First-principles data

At the HSE06 level, amorphous indium gallium zinc oxide (In:Ga:Zn = 1:4:1 in atomic ratio) with interstitial hydrogen (number of atoms: 174, sample index: 5, Fermi level: CBM, reference: ½H2) (remark: a learned potential made the glass; not checked against measurements) shows a most-stable-site formation energy (charge -1, OH plus two adjacent trapped electrons) of 0.10 eV.
At the DD-PBE0 level, interstitial H in amorphous In-Ga-Zn oxide (In:Ga:Zn = 4:2:3) (168-atom sample no. 2, Fermi level at the conduction band minimum, against ½H2) (remark: a learned potential made the glass; not checked against measurements; includes a lasting rearrangement of the glass) shows a most-stable-site formation energy (charge -1, OH plus two adjacent trapped electrons) of -0.07 eV.
According to HSE06, amorphous indium gallium zinc oxide (In:Ga:Zn = 2:2:1 in atomic ratio) with interstitial hydrogen (number of atoms: 168, sample index: 2, Fermi level: CBM, reference: ½H2) (remark: a learned potential made the glass; not checked against measurements; includes a lasting rearrangement of the glass) has a most-stable-site formation energy (charge -1, OH plus two adjacent trapped electrons) of -0.10 eV.
At the HISS level, amorphous indium gallium zinc oxide (In:Ga:Zn = 3:2:1 in atomic ratio) with interstitial hydrogen (number of atoms: 174, sample index: 1, Fermi level: CBM, reference: ½H2) (remark: a learned potential made the glass; not checked against measurements) shows a defect formation energy at the lowest-energy site, q = +1 of -0.90 eV.
According to HISS, H interstitial in amorphous In-Ga-O (In:Ga = 1:1) (number of atoms: 180, sample index: 1, Fermi level: CBM, reference: ½H2) (remark: a learned potential made the glass; not checked against measurements; includes a lasting rearrangement of the glass) has a most-stable-site formation energy (charge -1, OH plus two adjacent trapped electrons) of -0.04 eV.
At the DD-PBE0 level, amorphous indium aluminum zinc oxide (In:Al:Zn = 3:1:2 in atomic ratio) with interstitial hydrogen (number of atoms: 154, sample index: 2, Fermi level: CBM, reference: ½H2) (remark: a learned potential made the glass; not checked against measurements; includes a lasting rearrangement of the glass) shows a most-stable-site formation energy (charge -1, OH plus two adjacent trapped electrons) of -0.58 eV.
At the DD-PBE0 level, interstitial H in amorphous In-Si oxide (In:Si = 14:1) (152-atom sample no. 3, Fermi level at the conduction band minimum, against ½H2) (remark: a learned potential made the glass; not checked against measurements; includes a lasting rearrangement of the glass) shows a most-stable-site formation energy (charge -1, OH plus two adjacent trapped electrons) of -0.03 eV.
At the HISS level, H interstitial in amorphous Ga-Zn-O (Ga:Zn = 1:5) (number of atoms: 150, sample index: 7, Fermi level: CBM, reference: ½H2) (remark: a learned potential made the glass; not checked against measurements) shows a formation energy E_f at the most favorable site for charge -1, with the -1 state restricted to the hydride of -0.30 eV.
At the HISS level, H interstitial in amorphous Sn-Zn-O (Sn:Zn = 1:1) (number of atoms: 155, sample index: 5, Fermi level: CBM, reference: ½H2) (remark: a learned potential made the glass; not checked against measurements) shows a defect formation energy at the lowest-energy site, q = +1 of -0.82 eV and a formation energy E_f at the most favorable site for charge -1, with the -1 state restricted to the hydride of 0.48 eV.
According to HISS, H interstitial in amorphous Ga-Zn-O (Ga:Zn = 2:1) (number of atoms: 168, sample index: 5, Fermi level: CBM, reference: ½H2) (remark: a learned potential made the glass; not checked against measurements) has a defect formation energy at the lowest-energy site, q = +1 of 0.12 eV.
According to HISS, amorphous indium hafnium zinc oxide (In:Hf:Zn = 3:1:2 in atomic ratio) with interstitial hydrogen (number of atoms: 145, sample index: 6, Fermi level: CBM, reference: ½H2) (remark: a learned potential made the glass; not checked against measurements; includes a lasting rearrangement of the glass) has a most-stable-site formation energy (charge -1, OH plus two adjacent trapped electrons) of -1.15 eV.
At the r2SCAN level, amorphous indium tungsten zinc oxide (In:W:Zn = 3:1:2 in atomic ratio) with interstitial hydrogen (number of atoms: 155, sample index: 1, Fermi level: CBM, reference: ½H2) (remark: a learned potential made the glass; not checked against measurements) shows a defect formation energy at the lowest-energy site, q = +1 of -0.73 eV and a formation energy E_f at the most favorable site for charge -1, with the -1 state restricted to the hydride of 0.29 eV.
At the DD-PBE0 level, H interstitial in amorphous In-Ga-O (In:Ga = 3:1) (number of atoms: 180, sample index: 7, Fermi level: CBM, reference: ½H2) (remark: a learned potential made the glass; not checked against measurements; includes a lasting rearrangement of the glass) shows a most-stable-site formation energy (charge -1, OH plus two adjacent trapped electrons) of 0.22 eV.
At the DD-PBE0 level, amorphous indium gallium tin oxide (In:Ga:Sn = 4:1:1 in atomic ratio) with interstitial hydrogen (number of atoms: 155, sample index: 5, Fermi level: CBM, reference: ½H2) (remark: a learned potential made the glass; not checked against measurements) shows a defect formation energy at the lowest-energy site, q = +1 of -1.31 eV and a formation energy E_f at the most favorable site for charge -1, with the -1 state restricted to the hydride of 0.95 eV.
According to HSE06 (relaxed in HSE06), oxygen vacancy (V_O) in amorphous indium gallium zinc oxide with In:Ga:Zn = 10:1:1 (number of atoms: 177, sample index: 5, Fermi level: CBM, reference: ½O2) (remark: a learned potential made the glass; not checked against measurements) has a defect formation energy at the lowest-energy site, q = +2 of 1.13 eV.
At the HSE06 level, interstitial H in amorphous In-Si-Zn oxide (In:Si:Zn = 3:1:2) (145-atom sample no. 1, Fermi level at the conduction band minimum, against ½H2) (remark: a learned potential made the glass; not checked against measurements) shows a defect formation energy at the lowest-energy site, q = +1 of -1.06 eV and a formation energy E_f at the most favorable site for charge -1, with the -1 state restricted to the hydride of 0.92 eV.
At the HSE06 (relaxed in HSE06) level, H interstitial in amorphous In-W-O (In:W = 5:1) (number of atoms: 165, sample index: 6, Fermi level: CBM, reference: ½H2) (remark: a learned potential made the glass; not checked against measurements; includes a lasting rearrangement of the glass) shows a most-stable-site formation energy (charge -1, OH plus two adjacent trapped electrons) of -0.34 eV.